Task: estimate the DFT (r2SCAN) result for InGaS3 in P61, #169 (remark: signs depend on the cell's orientation).
Answer: piezoelectric strain constant d14 -0.4 pC/N, piezoelectric strain constant d15 1.6 pC/N, piezoelectric strain constant d31 0.4 pC/N and piezoelectric strain constant d33 -1.2 pC/N

Q: What does DFT (r2SCAN) give for HoPtSb in F-43m (remark: signs depend on the cell's orientation)?
A: The piezoelectric strain constant d14 is 6.1 pC/N.

Q: What does DFT (r2SCAN) give for Lu2(CN2)3 in R32 (remark: signs depend on the cell's orientation)?
A: The piezoelectric strain constant d11 is 1.0 pC/N and the piezoelectric strain constant d14 is 1.4 pC/N.

Q: What does r²SCAN+rVV10 and HSE06 give for NbP2Se6 in P1, #1 (remark: signs depend on the cell's orientation)?
A: The piezoelectric strain constant d21 is -2.4 pC/N, the piezoelectric strain constant d22 is 2.8 pC/N, the piezoelectric strain constant d23 is 2.0 pC/N, the piezoelectric strain constant d24 is 4.9 pC/N, the piezoelectric strain constant d25 is -5.3 pC/N and the piezoelectric strain constant d26 is 1.8 pC/N.

Task: estimate the DFT (r2SCAN) result for MgGa2TiO6 in R3, #146 (remark: signs depend on the cell's orientation).
Answer: piezoelectric strain constant d11 -5.2 pC/N, piezoelectric strain constant d14 8.8 pC/N, piezoelectric strain constant d15 -0.8 pC/N, piezoelectric strain constant d22 -0.6 pC/N, piezoelectric strain constant d31 0.3 pC/N and piezoelectric strain constant d33 0.0 pC/N

Q: What does r²SCAN+rVV10 and r²SCAN give for CdZnTeSe in I212121, #24 (remark: signs depend on the cell's orientation)?
A: The piezoelectric strain constant d14 is -3.4 pC/N, the piezoelectric strain constant d25 is -3.3 pC/N and the piezoelectric strain constant d36 is -2.6 pC/N.

Task: estimate the DFT (r2SCAN) result for ZnTiAs2O6 in Cm (remark: signs depend on the cell's orientation).
Answer: piezoelectric strain constant d11 -5.0 pC/N, piezoelectric strain constant d12 9.0 pC/N, piezoelectric strain constant d13 6.4 pC/N, piezoelectric strain constant d15 -48.5 pC/N, piezoelectric strain constant d24 -67.0 pC/N and piezoelectric strain constant d26 38.8 pC/N

Q: What does DFT (r2SCAN) give for YAlCO in P63mc, #186 (remark: signs depend on the cell's orientation)?
A: The piezoelectric strain constant d15 is -1.6 pC/N, the piezoelectric strain constant d31 is -3.9 pC/N and the piezoelectric strain constant d33 is 9.8 pC/N.

Task: estimate the DFT (r2SCAN) result for Ga2GeSe in I-42d, #122 (remark: signs depend on the cell's orientation).
Answer: piezoelectric strain constant d14 10.0 pC/N and piezoelectric strain constant d36 8.9 pC/N

Task: estimate the DFT (r2SCAN) result for Ag3Mg2SbO6 in P3112, #151 (remark: signs depend on the cell's orientation).
Answer: piezoelectric strain constant d14 0.0 pC/N and piezoelectric strain constant d22 0.0 pC/N

Q: What does DFT (r2SCAN) give for Y6ZnGe2S14 in P3, #143 (remark: signs depend on the cell's orientation)?
A: The piezoelectric strain constant d11 is -0.9 pC/N, the piezoelectric strain constant d14 is 1.6 pC/N, the piezoelectric strain constant d15 is 2.2 pC/N, the piezoelectric strain constant d22 is -0.6 pC/N, the piezoelectric strain constant d31 is 30.4 pC/N and the piezoelectric strain constant d33 is -84.2 pC/N.

Task: estimate the DFT (r2SCAN) result for SrAg2SnS4 in I222, #23 (remark: signs depend on the cell's orientation).
Answer: piezoelectric strain constant d14 -9.6 pC/N, piezoelectric strain constant d25 -3.1 pC/N and piezoelectric strain constant d36 -0.1 pC/N